Simulation summary

PBE predicts that Ga5P3As2 in R3m (under uniaxial strain of -1.5% in the [1-100] direction) has an a-axis length of 3.920 Å, a length of lattice vector c of 48.61 Å, a mass density of 4.510 g/cm3, an avg. NN distance rNN of 2.401 Å, a smallest first-neighbour distance of phosphorus of 2.382 Å and a maximum distance from P to its first-shell neighbors of 2.408 Å.

PBEsol predicts that Ta2W3CN4 in Cm has a N(E) within ~0.2 eV of EF of 0.348 states/eV per atom.